First-principles data

| compound | space group | case | functional | remark | result |
|---|---|---|---|---|---|
| CoSb2O3Br2 | P-1 | sheet, 1 layer | HISS | not the ground state | hole conductivity effective mass (directional harmonic mean) 0.981 m_e; maximum spin magnetic moment on a single atom 2.638 Bohr magnetons |
| InAlS₂Se | Cmc2₁ | - | r2SCAN+D3(BJ) | - | hole conductivity effective mass (directional harmonic mean) 0.840 m_e |
| CuNbO₃ | R-3 | - | DFT-r2SCAN | doubtful | hole conductivity effective mass (directional harmonic mean) 4.713 m_e |
| K₂PbSnAs₂ | P3m1 | - | TM | - | hole conductivity effective mass (directional harmonic mean) 0.363 m_e |
| Al₂S₃ | Cmc2₁ | - | rVV10 | - | hole conductivity effective mass (directional harmonic mean) 0.838 m_e; Hill-averaged shear modulus G_H 23.37 GPa; E_Hill 59.72 GPa; Hill-averaged Poisson ratio 0.278 |
| Fr₂TeS₂ | Cmc2₁ | - | DFT-PBEsol | doubtful | hole conductivity effective mass (directional harmonic mean) 2.104 m_e |
| ordered Sn₀.₅Ge₀.₅Se₂ | P1 | - | DFT-r2SCAN | doubtful | hole conductivity effective mass (directional harmonic mean) 1.244 m_e |
| Li2MgTiO4 | I-4m2 | - | WC | doubtful | hole conductivity effective mass (directional harmonic mean) 1.473 m_e |
| ordered Al₀.₂₅Ga₀.₇₅O | C2 | - | DFT-HSE06 | doubtful | hole conductivity effective mass (directional harmonic mean) 0.710 m_e |
| MgBeHg₆S₈ | F-43m | - | DFT-HSE06 | - | hole conductivity effective mass (directional harmonic mean) 0.373 m_e; ΔE_mix vs. P-43m BeHg₃S₄ and P-43m MgHg₃S₄ 16.73 meV per atom |
| LuScO₃ | P6₃/mmc | - | vdW-DF-cx | doubtful | hole conductivity effective mass (directional harmonic mean) 0.869 m_e |
| ZnAl₂SeTe₃ | P1 | - | DFT-HSE06 | doubtful | hole conductivity effective mass (directional harmonic mean) 0.366 m_e |